B1-phase GaN with Mg occupying 12.5% and W occupying 4.17% of cation sites, cell and ions relaxed to zero stress, single Ga40Mg6W2N48 SQS cell by r2SCAN+rVV10 -> volume per cation site 19.04 Å³
substitutional Cl on the O site in amorphous In-Ga-O (In:Ga = 3:1), O site, first coordination shell in the undefected structure: 2 Ga (1.84, 1.88 Å) + 1 In (2.18 Å) by DD-PBE0 (remark: a learned potential made the glass; not checked against measurements; one site in one model) -> Fermi level, counted upwards from the conduction band minimum, at which the ion takes two electrons and parts into a neutral O vacancy and a distant ion (charge +1) 0.35 eV
hydroxylated α-Al2O3(0001), with 15.3 bridging OH per nm², reaction O-AlBr2* + H2O → O-AlBr(OH)* + HBr (co-reactant's ligand exchange; following O-H* + AlBr3 → O-AlBr2* + HBr; the grafted Al is bonded to one O and two OH of the surface), 1.37 nm² cell by RPBE//r2SCAN+rVV10 (remark: r2SCAN+rVV10 missed its lab check on barriers; a lower path may exist; other bonds change too; the saddle may be that of another motion) -> energetic span δE, max(E_j − E_i) with state j after state i, desorption included 0.43 eV
gaseous AlMeBr2, name: dibromo(methyl)aluminium by binary-encounter-Bethe (BEB) theory on G0W0 levels//ωB97X-D3(BJ) (remark: this method missed its lab check) -> maximum total ionisation cross section by electron impact 14.5 Å²
alpha-quartz SiO2 [P3221], S on O's site next to interstitial O, in its lowest form at each charge by DD-r2SCAN (remark: the supercell may bias an open shell's anisotropy; not checked against measurements) -> biaxial strain coefficient of the formation energy ((001) plane, tensile strain positive) in charge state +1, Fermi energy at the valence-band maximum -149 meV/%, dE_f/dε for uniaxial stress ∥ [100] (ε > 0 in tension, q = +1, E_F = E_VBM, min. over orientations) -119 meV/%, formation energy change per unit tensile strain under [100] uniaxial stress, highest value over orientations, q = +1, E_F at the valence band maximum -32 meV/%
dissociation of adsorbed SiH3CH3 into adsorbed SiH2CH3 and H on the Si-terminated (111) surface of C54-phase TiSi2 with 8.8 preadsorbed Si atoms per nm², 1.36 nm² surface supercell by rev-vdW-DF2 -> transition-state Si–H bond length for the bond being broken 1.76 Å, ν‡ (magnitude of the imaginary frequency, fixed slab) 222 1/cm, Q_ads^TS (Bader, net) -0.15 e, change in forward activation energy on including zero-point energy -0.05 eV
zinc-blende BP [F-43m], interstitial K, with the pure elements as reservoirs by rev-vdW-DF2 with HSE06 band edges (remark: a lower state may be missing; not converged with the cell's size; not checked against measurements) -> defect formation energy at mid-gap 10.37 eV, most stable charge state with the Fermi level at midgap 1 e
diamond cubic Si, pair made of Ga at a substitutional site and an interstitial Mn atom (Ga_Si–Mn_i), charge +1, spin 5/2, about C3v symmetry, nucleus: Mn with 1 Ga at 2.47 Å and 9 Si at 2.52 to 2.82 Å, part of the defect and with the most spin by DFT-HSE06 -> site spin magnetisation (Voronoi-cell integration) 4.214 electrons, atomic s spin population ρ_s (PAW sphere) 0.029 electrons, p-orbital spin population in the atom's PAW sphere 0.031 electrons, d-orbital spin population in the atom's PAW sphere 4.031 electrons
β-Ga2O3 [C2/m, No. 12], pair made of a N substitutional on O and a Zn substitutional on Ga (N_O–Zn_Ga), charge +3, spin 1/2, on the Ga site with 4 O at a mean 1.84 Å and the O site with 3 Ga at a mean 1.91 Å, about Cs symmetry, nucleus: N with 2 O at 1.36 Å, part of the defect and with the most spin by DD-PBE0 on HSE06 geometries -> a_iso(¹⁴N) 39.9 MHz, axial part b of the ¹⁴N hyperfine interaction (A∥ = a_iso + 2b) 40.7 MHz, C_Q(¹⁴N) 4.61 MHz, site spin magnetisation (Voronoi-cell integration) 0.663 electrons
decomposition of surface-bound Ir(cyclo-CCHCHCHCH) to adsorbed Ir and adsorbed cyclo-CCHCHCHCH on iridium (100) by r2SCAN+rVV10//rev-vdW-DF2 (remark: this method puts whole depositions too far uphill; an adsorbate's ring lies on the surface, and has nearly left its metal) -> reaction energy for separately adsorbed reactants and products 0.31 eV
pristine Al(111) slab, band of the symmetric C-H stretch of CH2 bonded to C and Ru (2 modes per cell) at the reacting site after the step Ru(dmbd)(CO)3 → Ru(dmbd)(CO)2* + CO* (dmbd = 2,3-dimethylbutadiene), 1.1 nm² supercell by r2SCAN+rVV10 (remark: the product may have lower forms) -> ⟨d⟩ of the stretching bonds 1.086 Å, Cartesian interatomic force constant along the bond 31.8 eV/Å²
a free-standing (100) film of 8 cation layers cut from tetragonal (P42/nmc) ZrO2, indexed on a 3.6 × 3.6 × 5.2 Å cell, with 3 × (O added as a peroxide) on each face per 37 Å² cell by LDA on r2SCAN+rVV10 geometries (remark: not checked against measurements; it may have no barrier to the lower form; only metastable) -> absolute vacuum-level difference between the two surfaces 0.37 eV
MoN [Pnma, No. 62], F interstitial migration by r2SCAN+rVV10 on rescaled r2SCAN geometries (remark: not checked against measurements; the small cell strains the saddle, raising its energy) -> [010] migration barrier ΔE_mig without zero-point vibrational energy (ZPVE) 1.63 eV, ZPE-corrected migration barrier in the [010] direction (ZPE from r2SCAN) 1.61 eV
pristine Ru(0001) slab, band of the in-plane vibration of H bonded to three Ru (the lower in wavenumber of 2 such; one mode per cell) at the reacting site before the step SiH3* → SiH2* + H* (earlier: SiH4 dissociates at its bond to H), 1.0 nm² supercell by rev-vdW-DF2 (remark: not checked against measurements; other bonds also changed, which the equation doesn't show) -> surface-normal component of the infrared intensity per cell 0.0 km/mol
initially bare MgO(100), with O replaced by 2 F at 0.7 per nm², recoil ejection of MgF from the surface, Mg at z_top − 1.41 Å (z_top = highest atom), MgF kicked as one unit along the outward normal with its shared ligands, bonded to the surface via 4 Mg-O, 1 Mg-F and 1 F-Mg, A = 1.41 nm², T = 0 K by r2SCAN+rVV10 on r2SCAN geometries (remark: not checked against measurements) -> frozen-fragment dissociation energy for loss of neutral MgF 9.34 eV
Pd2Si [P-62m, No. 189], Fe2P-type phase, stretched in the [2-1-10] direction under uniaxial stress conditions by RPBE (remark: not checked against measurements) -> engineering strain corresponding to the ideal tensile strength 13.8 %
the reaction HBr* → Br* + H* on Mo(321) precovered with 7.2 Br per nm², 1.11 nm² cell by RPBE//rev-vdW-DF2 (remark: the saddle is mainly another motion than the bond's breaking) -> reverse reaction barrier with respect to separately adsorbed products 2.14 eV
gaseous AlCl3(OH2), name: aquatrichloroaluminium by G0W0@ωB97X-D3(BJ)//ωB97X-D3(BJ) (remark: not checked against measurements) -> binding energy of occupied level 2, counted from the highest, with levels of like energy grouped 11.8 eV, binding energy of occupied level 3, counted from the highest, with levels of like energy grouped 12.2 eV, binding energy of occupied level 4, counted from the highest, with levels of like energy grouped 13.4 eV, binding energy of occupied level 5, counted from the highest, with levels of like energy grouped 14.7 eV, binding energy of occupied level 6, counted from the highest, with levels of like energy grouped 16.5 eV, binding energy of occupied level 7, counted from the highest, with levels of like energy grouped 19.1 eV
amorphous-phase InGaZnO4, In atom (with a share of the trapped electrons; neighbours O at 2.06, 2.20 and 2.30 Å; nearest metal Zn at 2.64 Å; 3.51 Å from the defect) at interstitial H (charge -1; as a hydroxyl; nearest metals Ga at 2.6 Å, Ga at 2.7 Å, In at 2.9 Å, Ga at 3.0 Å and Ga at 3.4 Å) by r2SCAN ΔSCF (remark: not checked against measurements; a learned potential made the glass; metals trap two of the electrons, and in HSE06 such forms are almost never as stable as charge +1; includes a lasting rearrangement of the glass; without the cell's charged background, about 0.2 eV higher per unit of positive charge) -> XPS chemical shift ΔE_b of the In 3d level relative to its mean in the defect-free film -0.18 eV
4H-SiC(000-1) surface with every top-layer C capped by one H, after 12.2 H per nm² are exchanged for Cl, reaction H(surface) + 1/2 Cl2(g) → Cl(surface) + 1/2 H2(g), surface unit cell of 0.98 nm² by RPBE//r2SCAN+rVV10 (remark: r2SCAN+rVV10 missed its lab check on metals; a rebuilt layer, which a real surface needn't reach; on the hexagonally stacked one of this polytype's two terraces) -> cumulative average reaction energy up to this coverage, starting from zero 0.26 eV
ZrSSe (Se-Zr-S upward) on SnS2, AbC BaC stacked heterobilayer, site order bottom to top, uppercase = anion, coherently strained layers by optB86b-vdW (remark: not checked against measurements) -> calculated E_g 0.47 eV
splitting of surface-bound NH3 into surface-bound NH2 and one hydrogen adatom on rhodium (211) precovered with methylcyclopentadienyl at an areal density of 1.7 nm⁻², 1.78 nm² surface supercell by optB88-vdW//rev-vdW-DF2 (remark: the same calculation in rev-vdW-DF2 missed its lab check on clean surfaces' barriers; the layer has a lower arrangement that the search missed) -> activation energy from the adsorbed reactant 0.99 eV, reverse reaction barrier with respect to separately adsorbed products 1.52 eV
aqueous-phase [Pb(H2PO4)2(H2O)3], roughly square pyramidal, singlet, ligand bound by 2 phosphoryl O, protonated at phosphoryl O ×4; ligand, in any protonation state: phosphate by ωB97M-V/SMD//B3LYP-D4 with no outer waters -> minimum Wiberg bond index between Pb and the ligand's phosphoryl O 0.29, greatest Pb–phosphoryl O bond order (Wiberg) to the ligand 0.31, lowest Pb–OH2 Wiberg bond index 0.18, max Wiberg BO for Pb–aqua bonds 0.21
Sn_n cluster (n = 3) on a clean wurtzite ZnO(10-10) slab, best structure from the search, no reaction with the substrate by DFT-PBEsol (remark: the same calculation in r2SCAN+rVV10 missed its lab check; the program warned about an electronic state) -> mean adsorption energy per atom relative to free atoms (positive = exothermic) 3.31 eV